Computed values

One impact of a neutral 25 eV Ar atom on Si(100)-(2×1), with one H on each dimer atom (incident along the normal, on a line that passes 0.35 Å from H 1.4 Å above the top and 0.28 Å from Si at the top, slab at 0 K) was studied in r²SCAN molecular dynamics (remark: not checked against measurements; not converged with the k-mesh; one trajectory, not a mean), where its number of ruptured slab bonds left unhealed between the remaining atoms after relaxation equals 7 and its number of new bonds in the slab between the atoms that remain, after relaxing equals 9. One impact of a neutral 5 eV H atom on clean Si0.5Ge0.5(100) with the p(2×2) buckled-dimer reconstruction (incident along the normal, aimed at a point 0.1 Å from the highest Si atom, on a line that passes 0.10 Å from Si 0.9 Å below the top and 1.97 Å from Ge 3.1 Å below the top, slab at 0 K) was studied in r²SCAN molecular dynamics (remark: not checked against measurements; one trajectory, not a mean), where its N_broken (slab bonds, final) equals 0.00. One impact of a neutral 25 eV H atom on a-SiO2 with F (reconstructed) (incident along the normal, on a line that passes 0.56 Å from F 1.4 Å below the top and 0.92 Å from Si 2.3 Å below the top, slab at 0 K) was studied in r²SCAN molecular dynamics (remark: not checked against measurements; a longer run might end differently; one trajectory, not a mean; a learned potential made the glass), where its N_broken (slab bonds, final) equals 0.00.